DFT results

trigonal CuGeC (space group P3, No. 143) by r2SCAN -> density 5.36 g/cm3, E_compound − E_competing phases 75 meV per atom, cohesive energy (E_coh) 5.05 eV per atom, D(EF) 0.13 per eV per atom
orthorhombic Hf2Ni5N (space group Cmcm, No. 63) by r2SCAN -> density 11.04 g/cm3, E_compound − E_competing phases 289 meV per atom, cohesive energy (E_coh) 5.55 eV per atom, D(EF) 0.74 per eV per atom
NbNiSi (space group P-62m) by r2SCAN -> density 7.39 g/cm3, cohesive energy (E_coh) 5.92 eV per atom, D(EF) 0.799 per eV per atom
trigonal Al6B (space group P-3m1, No. 164) by r2SCAN -> density 2.77 g/cm3, E_compound − E_competing phases 224 meV per atom, cohesive energy (E_coh) 3.75 eV per atom, D(EF) 0.36 per eV per atom
monoclinic Nb28V2Si5 (space group C2/m, No. 12), ISPIN = 1 by r2SCAN -> density 7.87 g/cm3, cohesive energy (E_coh) 6.30 eV per atom, D(EF) 0.976 per eV per atom
Sr3Y2Si3 (space group Pbam) by r2SCAN -> density 3.56 g/cm3, cohesive energy (E_coh) 3.95 eV per atom, D(EF) 0.101 per eV per atom
Cu3Co3O8 (space group C2/m) by r2SCAN+U -> density 6.26 g/cm3
YNb3C3 (space group Pm-3m) by r2SCAN -> density 6.93 g/cm3, E_compound − E_competing phases 400 meV per atom, cohesive energy (E_coh) 6.85 eV per atom, D(EF) 0.70 per eV per atom